## InAlGa2P4 [No. 25]
DFT (r2SCAN) results
maximum zone-centre phonon frequency ω_max of the modelled cell: 447.0 cm-1
mixing enthalpy with respect to Pmm2 InGa3P4 and Pmm2 InAl3P4: 3.458 meV/atom